First-principles data

With rSCAN, we obtain for Sc2SiGe [Pm] (remark: doubtful: it includes the strain energy of another functional's geometry) an energy relative to the composition-weighted average of ScSi and ScGe in their Cmcm forms of 10.20 meV atom⁻¹.